First-principles data

compound, case, theory, "shortest interfacial Si–Ni bond, adsorbate Si to surface Ni [Å]", "shortest interfacial H–Ni bond, adsorbate H to surface Ni [Å]", "shortest interfacial Cl–Ni bond, adsorbate Cl to surface Ni [Å]", max. Cl-Si bond length (adsorbate) [Å], Si–H bond length in the adsorbate [Å]
SiHCl3 adsorbed on Ni-terminated δ-Ni2Si(100) (axes b < a < c) precovered with 5.7 Cl per nm², 1.05 nm² cell, rev-vdW-DF2, 2.22, 1.51, 2.42, 2.14, 1.89